First-principles data

According to r²SCAN, an ordered alloy formed by replacing 1 out of every 6 Al atoms with Sc in Al1 N1 (space group No. 186) (wurtzite, charge-neutral Al5ScN6 supercell, space group P31m) (remark: good to about 1 Å³) has a volume change per Sc atom (from the pure host) of 6.9 Å³.